DFT results

ordered ZnS₀.₂₅Se₀.₅Te₀.₂₅ (Amm2), point defect V_Zn⁰ (next to 2 S and 2 Se), 32-atom cell, μi = μi(pure element)
functional: DFT-r2SCAN
formation enthalpy: 3.1 eV

V₅Si (Cmmm)
functional: DFT-PBEsol
E_f: -0.3 eV atom⁻¹

InPt₂Pu₂ (P4/mbm)
functional: DFT-PBEsol
remark: not the ground state
a: 7.553 angstrom
c-axis lattice parameter: 3.775 angstrom
calculated density: 15.31 g/cm3
average nearest-neighbor distance ⟨dNN⟩: 2.853 angstrom
minimum atomic pair distance r_min: 2.826 angstrom

FeC₆Sn₂N₆ (P3̄), nanosheet, layer number N = 1
functional: HSE12s+SOC
IP: 6.7 eV